1. orthorhombic LiNb2O5 (Cmcm, No. 63): r2SCAN meta-GGA volume per atom 12.5 Å3/atom